Q: What does DFT-HSE06 give for the Ge–vacancy pair moving on the Si sublattice in Si (path: the lowest for long-range travel, charge 0)?
A: The activation barrier for hopping is 0.64 eV.

Q: What does RPBE on r²SCAN geometries give for Ru_{i} migration in VN (space group P-6m2, hexagonal) (remark: not checked against measurements; a lower path may be missing)?
A: The activation energy for migration in the [001] direction is 1.01 eV, the upper-bound activation energy for migration in three dimensions is 1.14 eV, the E_sol of Ru at the highest saddle point (μ_Ru = E_bulk) is 12.46 eV and the interstitial migration energy Em along a path that never takes a substitutional site is 0.41 eV.

Q: What does DFT-HSE06 give for Ca_{i} migration in GaN (path: the lowest for long-range travel within one plane, charge +2) (remark: not checked against measurements)?
A: The activation barrier for hopping is 1.32 eV, the volume of migration, defined as +∂Em/∂p is 2.0 Å3, the biaxial strain sensitivity of the activation energy for migration, (001) plane, tension positive is 227 meV/%, the smallest signed change in migration barrier per unit tensile strain over all orientations, uniaxial stress along [100] is 76 meV/% and the maximum strain derivative of the migration barrier over orientations, uniaxial stress along [100] (tensile strain positive) is 78 meV/%.

Task: estimate the RPBE result for Si vacancy in RhSi (space group P213) (remark: the same calculation in r2SCAN missed its lab check on diffusion in compounds).
Answer: activation barrier for hopping 0.68 eV and activation enthalpy of diffusion, ΔHf + ΔHm, at stoichiometry and 300 °C 1.70 eV

Q: What does DFT-PBEsol give for Si migration by the interstitial mechanism in rutile GeO2 (space group P42/mnm) (path: the lowest for long-range travel along one line, charge +4) (remark: not checked against measurements)?
A: The activation barrier for hopping is 0.75 eV, the volume of migration, defined as +∂Em/∂p is -0.1 Å3, the biaxial strain sensitivity of the activation energy for migration, (001) plane, tension positive is 20 meV/% and the dE_m/dε (uniaxial stress ∥ [100], tensile ε > 0) is 5 meV/%.

Q: What does DFT-r2SCAN give for diffusion of the Al self-interstitial in bulk L12 Al3Sc (remark: not checked against measurements)?
A: The barrier to migration is 0.07 eV.

Task: estimate the DFT-HSE06 result for B_{i} migration in β-Si3N4 (path: the lowest for long-range travel along one line, charge +1) (remark: not checked against measurements).
Answer: activation barrier for hopping 1.10 eV, volume of migration, defined as +∂Em/∂p 6.7 Å3, biaxial strain sensitivity of the activation energy for migration, (001) plane, tension positive -241 meV/%, smallest signed change in migration barrier per unit tensile strain over all orientations, uniaxial stress along [100] -185 meV/% and maximum strain derivative of the migration barrier over orientations, uniaxial stress along [100] (tensile strain positive) 68 meV/%

Q: What does DFT-r2SCAN give for vacancy-assisted Mo migration in TiB2 (space group P6/mmm, hexagonal) (occupying the Ti lattice site, associated with a missing Ti atom) (remark: not checked against measurements; activation energies built on it missed their lab check)?
A: The migration energy in the (001) plane is 7.29 eV, the upper-bound activation energy for migration in three dimensions is 9.70 eV and the energy of the highest solute–vacancy exchange transition state above the lowest-energy solute–vacancy pair is 7.29 eV.

Q: What does RPBE give for a single Al adatom on the Sc-terminated surface of the CsCl-type ScAl(111) slab (most stable termination, unreconstructed) (remark: the same calculation in r2SCAN missed its lab check on pure metals' adatoms; this ideal face wouldn't be stable in equilibrium)?
A: The saddle-point energy for migration relative to the initial site is 0.86 eV.

Task: estimate the PBEsol on r²SCAN geometries result for vacancy-assisted Ag migration in Ti5Si3 (space group P63/mcm, hexagonal) (occupying the Ti lattice site, associated with a missing Ti atom) (remark: not checked against measurements; activation energies built on it missed their lab check).
Answer: activation energy for migration in the [001] direction 2.76 eV, upper-bound activation energy for migration in three dimensions 3.15 eV and energy of the highest solute–vacancy exchange transition state above the lowest-energy solute–vacancy pair 1.47 eV

Task: estimate the HSE06 on r²SCAN geometries result for vacancy-assisted Al migration in Ti2CN (space group I41/amd, tetragonal) (ordered-alloy cell, substitutional defect at Ti as a complex with a Ti monovacancy) (remark: not checked against measurements; a hybrid on so coarse a k-mesh is unreliable in a metal; activation energies built on it missed their lab check).
Answer: 3D migration barrier 4.20 eV

Task: estimate the DFT-r2SCAN result for interstitial Al in AuAl (space group P21/m, monoclinic) (cell_angle_beta 92) (remark: this method missed its lab check on diffusion in compounds; a lower path may exist).
Answer: Em across (100) 0.54 eV, QD across (100), sum of formation and migration energies, stoichiometric crystal, 300 °C 2.50 eV, activation energy for migration along [010] 0.10 eV, E_f + Em for diffusion along [010], stoichiometric crystal at 300 °C 2.06 eV, Em across (001) 0.75 eV and QD across (001), sum of formation and migration energies, stoichiometric crystal, 300 °C 2.71 eV

Task: estimate the HSE06 on r²SCAN geometries result for W migration by the vacancy mechanism in Nb4N3 (space group I4/mmm) (on Nb's site, paired with a vacancy of Nb) (remark: not checked against measurements; a hybrid on so coarse a k-mesh is unreliable in a metal; activation energies built on it missed their lab check).
Answer: migration energy in the (001) plane 3.98 eV and energy of the highest solute–vacancy exchange transition state above the lowest-energy solute–vacancy pair 3.98 eV

Task: estimate the RPBE on r²SCAN geometries result for Si migration by the vacancy mechanism in TiAl3 (space group I4/mmm) (on Al's site, paired with a vacancy of Al) (remark: not checked against measurements; an upper bound; activation energies built on it missed their lab check).
Answer: migration energy in the (001) plane 0.94 eV, upper-bound activation energy for migration in three dimensions 1.12 eV and energy of the highest solute–vacancy exchange transition state above the lowest-energy solute–vacancy pair 0.91 eV

Q: What does RPBE give for diffusion of the interstitial H along the Σ5 (210)[001] symmetric tilt grain boundary in CsCl-type NiAl (remark: not checked against measurements)?
A: The energy barrier to migration along [001] is 0.38 eV, the energy barrier to migration along [1-20] is 0.80 eV, the migration barrier along the easiest direction, referenced to bulk is -0.11 eV and the migration barrier in the easiest direction minus the bulk's, plus the segregation energy is -0.73 eV.

Task: estimate the DFT-r2SCAN result for interstitial vanadium diffusion in AlN (path: the lowest for long-range travel within one plane, charge +2) (remark: depends on the cell's size; not checked against measurements).
Answer: activation barrier for hopping 2.67 eV

Q: What does RPBE on r²SCAN geometries give for vacancy-assisted Ge migration in MoSi2 (space group I4/mmm, tetragonal) (occupying the Si lattice site, associated with a missing Si atom) (remark: not checked against measurements; activation energies built on it missed their lab check)?
A: The migration energy in the (001) plane is 0.66 eV, the upper-bound activation energy for migration in three dimensions is 1.33 eV and the energy of the highest solute–vacancy exchange transition state above the lowest-energy solute–vacancy pair is 0.40 eV.

Task: estimate the DD-r²SCAN result for the N–vacancy pair moving on the As sublattice in GaAs (path: the lowest for long-range travel, charge +1).
Answer: activation barrier for hopping 2.77 eV

Task: estimate the DFT-r2SCAN result for diffusion of the interstitial H along the coincidence interface of Al3Sc(111) with O-terminated α-quartz SiO2(0001) (near-coincidence 3:4 cell, rotated through 30°, SiO2 layer under 1.7% and 1.7% in-plane strain) (remark: this method missed its lab check; an idealized interface; a lower structure may exist).
Answer: energy barrier to migration along [10-1] 1.05 eV, energy barrier to migration along [-12-1] 1.05 eV, migration barrier along the easiest direction, referenced to bulk 0.89 eV and migration barrier in the easiest direction minus the bulk's, plus the segregation energy -0.52 eV

Task: estimate the DFT-PBEsol result for the Al-site vacancy at the Al-terminated surface of the CsCl-type RhAl(100) slab (most stable termination, unreconstructed) (remark: the same calculation in r2SCAN missed its lab check on pure metals' adatoms; this ideal face wouldn't be stable in equilibrium).
Answer: saddle-point energy for migration relative to the initial site 0.69 eV

Q: What does DFT-PBEsol give for the silicon vacancy at the palladium-terminated (10-11) face of Pd2Si in the Fe2P structure (most stable termination, unreconstructed) (remark: the same calculation in r2SCAN missed its lab check on pure metals' adatoms; a lower path may exist; a lower form of the defect may exist; the crystal distorts easily, so it may depend on the cell)?
A: The migration energy barrier in the [010] direction is 1.44 eV, the Ea of diffusion ∥ [010], formation energy included, stoichiometric crystal at 300 °C is 1.96 eV, the activation energy for migration across [010] is 1.73 eV and the effective diffusion barrier across [010], formation energy plus migration barrier, stoichiometric crystal at 300 °C is 2.25 eV.

Q: What does DFT-r2SCAN give for Ag_{i} migration in TiN (space group Fm-3m, cubic) (remark: not checked against measurements)?
A: The 3D migration barrier is 0.61 eV and the E_sol of Ag at the highest saddle point (μ_Ag = E_bulk) is 13.27 eV.

Q: What does DFT-r2SCAN give for Cu_{i} migration in Ti2N (space group P42/mnm, tetragonal) (remark: not checked against measurements)?
A: The activation energy for migration in the [001] direction is 0.32 eV, the 3D migration barrier is 2.79 eV and the E_sol of Cu at the highest saddle point (μ_Cu = E_bulk) is 3.71 eV.

Q: What does DFT-r2SCAN give for interstitial Ir in IrSi (space group Pnma) (remark: this method missed its lab check on diffusion in compounds; the perfect crystal would probably distort at 0 K; the crystal distorts easily, so it may depend on the cell)?
A: The activation energy for migration along [010] is 1.80 eV.